Calculated properties

With PET-MAD-S 1.6 (machine-learned potential), we obtain for MgAgAs-type HfNiSn a lowest optical phonon at the zone centre (negative if imaginary) of 169.4 cm⁻¹.
Calculations on hcp Ru (P6_3/mmc, No. 194) (+1% (0001) biaxial strain, out-of-plane dimension fixed) with GFN1-xTB (tight binding) yield a lowest optical phonon at the zone centre (negative if imaginary) of 153.1 cm⁻¹.
Calculations on SnSiC2 (P3m1) (-2.25% biaxial strain in the (0001) plane) with DFT-LDA yield a lowest optical phonon at the zone centre (negative if imaginary) of 179.4 cm⁻¹.
With PET-OMAD-S (machine-learned potential), we obtain for Ag6InAuS4 (R-3) a lowest optical phonon at the zone centre (negative if imaginary) of 19.22 cm⁻¹.
With PET-MAD-S 1.6+D3(BJ) (machine-learned potential), we obtain for Ga4AlAsPSb3 (Cm, No. 8) a lowest optical phonon at the zone centre (negative if imaginary) of 55.38 cm⁻¹.
With DFT (PBEsol), we obtain for HgZn2Te3 (P6_3mc, No. 186) a lowest optical phonon at the zone centre (negative if imaginary) of 17.45 cm⁻¹.
With DFT (PBEsol), we obtain for a 2D sheet of WSSe (biaxial in-plane strain ε = +0.8%) a lowest optical phonon at the zone centre (negative if imaginary) of 201.3 cm⁻¹.
With r2SCAN meta-GGA, we obtain for NbSi4C5 (P3m1, No. 156) a lowest optical phonon at the zone centre (negative if imaginary) of 47.82 cm⁻¹.
Calculations on 2H-TaS2 (at p = 3 GPa) with optB88-vdW yield a lowest optical phonon at the zone centre (negative if imaginary) of 25.87 cm⁻¹.
With DFT (PBE), we obtain for L12 NbZn3 (Pm-3m) a lowest optical phonon at the zone centre (negative if imaginary) of 143.5 cm⁻¹.
With DFT (PBE), we obtain for NaP (P4/mmm) a lowest optical phonon at the zone centre (negative if imaginary) of 173.3 cm⁻¹.
Calculations on MgCdZn2Te4 (P3m1, No. 156) with SevenNet-l3i5 (machine-learned potential) yield a lowest optical phonon at the zone centre (negative if imaginary) of 27.20 cm⁻¹.